Calculated properties

monoclinic O2Zr [No. 14], Sr(Zr)-Cl(O) associate, charge -1, on the O site with 3 Zr at 2.05 to 2.16 Å, atom: Sr with 6 O at 2.29 to 2.51 Å and 1 Cl at 2.75 Å, part of the defect
functional: r²SCAN
net Bader charge on Sr in the ground state: 1.58 e